DFT results

Within r2SCAN+rVV10, GdPd15PSe31 (P1, triclinic) is found to have a density of 6.60 g/cm³, an energy above competing phases of 56 meV/atom and a cohesive energy of 3.67 eV/atom.

Within r2SCAN, Cr2O2(TeO3) (P-1) is found to have a density of 5.20 g/cm³, an energy above competing phases of 58 meV/atom and a cohesive energy of 4.79 eV/atom.

Within r2SCAN+rVV10, SrCaBe(SO4)F4 (I-4m2) is found to have a density of 3.32 g/cm³, an energy above competing phases of 34 meV/atom and a cohesive energy of 5.35 eV/atom.

Hf5TaC6 (C2/m, monoclinic) was studied in r2SCAN, where its density equals 12.98 g/cm³, its energy above competing phases equals -3 meV/atom, its cohesive energy equals 8.17 eV/atom and its states at Fermi level equals 0.15 per eV per atom.

Within r2SCAN, FeIrAl2 (Fm-3m, cubic) is found to have a density of 9.87 g/cm³, an energy above competing phases of 40 meV/atom, a cohesive energy of 5.38 eV/atom and a states at Fermi level of 0.57 per eV per atom.

Ti2Ir3Ga (C2/m) was studied in PBEsol, where its density equals 14.32 g/cm³, its energy above competing phases equals 12 meV/atom and its states at Fermi level equals 0.26 per eV per atom.

NaPtAsS2 (P21, monoclinic) was studied in r2SCAN+rVV10, where its density equals 5.52 g/cm³, its energy above competing phases equals 6 meV/atom and its cohesive energy equals 4.03 eV/atom.

Measurements on FeGaO3 (phase not stated) find a density of 5.53 g/cm³ (Ga(2-x)Fe(x)O3 with x about 1, orthorhombic). LiNbO3-type FeGaO3 was studied in r2SCAN+U+rVV10, where its density equals 5.85 g/cm³ and its energy above competing phases equals 22 meV/atom.

InZr3Te6 (P-31m) was studied in r2SCAN+rVV10, where its density equals 5.64 g/cm³, its cohesive energy equals 4.47 eV/atom and its states at Fermi level equals 0.362 per eV per atom.

Within r2SCAN, Mo2AlB2 (Pmmn, orthorhombic) is found to have a density of 7.23 g/cm³, a cohesive energy of 5.92 eV/atom and a states at Fermi level of 0.278 per eV per atom.

cubic ThTaN3 was studied in r2SCAN, where its density equals 11.42 g/cm³, its energy above competing phases equals 227 meV/atom and its cohesive energy equals 7.14 eV/atom.

Within r2SCAN+rVV10, SiC3 (I-42d, tetragonal) is found to have a density of 3.38 g/cm³, an energy above competing phases of 470 meV/atom and a cohesive energy of 6.68 eV/atom.

Within r2SCAN+rVV10, KNaBi2Se4 (P2/m, monoclinic) is found to have a density of 5.82 g/cm³, an energy above competing phases of 14 meV/atom and a cohesive energy of 3.12 eV/atom.

Within r2SCAN, LaNi2Si2O (I4/mmm, tetragonal) is found to have a density of 6.26 g/cm³, an energy above competing phases of 211 meV/atom, a cohesive energy of 5.50 eV/atom and a states at Fermi level of 0.56 per eV per atom.

In the lab, Re2O5 (tetragonal) shows a density of 7 g/cm³. Re2O5 (C2/c, monoclinic) (no spin) was studied in r2SCAN, where its density equals 9.66 g/cm³, its cohesive energy equals 5.84 eV/atom and its states at Fermi level equals 0.244 per eV per atom.

Within r2SCAN+rVV10, ScGaTeO6 (P42nm, tetragonal) is found to have a density of 5.67 g/cm³, an energy above competing phases of 29 meV/atom and a cohesive energy of 5.21 eV/atom.

KNiVS4 (P42/mnm, tetragonal) was studied in r2SCAN+rVV10, where its density equals 2.72 g/cm³, its energy above competing phases equals 43 meV/atom and its cohesive energy equals 4.27 eV/atom.

Ba3(O2)4 (P-1, triclinic) was studied in r2SCAN, where its density equals 4.79 g/cm³ and its cohesive energy equals 4.29 eV/atom.

Within r2SCAN, Hf2TiOs2Pt2 (I4/mmm, tetragonal) is found to have a density of 16.90 g/cm³, a cohesive energy of 7.28 eV/atom and a states at Fermi level of 0.256 per eV per atom.

Li2Ca6Mg3ZrS12 (Cm, monoclinic) was studied in r2SCAN+rVV10, where its density equals 2.75 g/cm³, its energy above competing phases equals 36 meV/atom and its cohesive energy equals 4.77 eV/atom.

NbBe2C2 (P-3m1, trigonal) was studied in r2SCAN, where its density equals 5.20 g/cm³, its energy above competing phases equals 67 meV/atom, its cohesive energy equals 6.21 eV/atom and its states at Fermi level equals 0.21 per eV per atom.

Within r2SCAN, LaPtIn (P-62m) is found to have a density of 10.35 g/cm³, an energy above competing phases of -62 meV/atom, a cohesive energy of 5.11 eV/atom and a states at Fermi level of 0.79 per eV per atom.

Measurements on AgAlSe2 (I-42d) find a density of 5.07 g/cm³ (chalcopyrite, X-ray). Within r2SCAN, chalcopyrite AgAlSe2 is found to have a density of 4.95 g/cm³, an energy above competing phases of -50 meV/atom and a cohesive energy of 3.62 eV/atom.

C15b ZrCu5 was studied in r2SCAN, where its density equals 8.55 g/cm³, its energy above competing phases equals 1 meV/atom, its cohesive energy equals 4.33 eV/atom and its states at Fermi level equals 0.63 per eV per atom.